Computed values

MnRu2V5 in I4/mmm by r²SCAN -> reflectivity for light of wavelength 450 nm 61 %, reflectivity for light of wavelength 550 nm 63 %, reflectivity for light of wavelength 633 nm 64 %, reflectivity for light of wavelength 650 nm 64 %
Ba3La3YTe8 in R-3m by r²SCAN+rVV10 -> reflectivity for light of wavelength 450 nm 29 %, reflectivity for light of wavelength 550 nm 19 %, reflectivity for light of wavelength 633 nm 16 %, reflectivity for light of wavelength 650 nm 15 %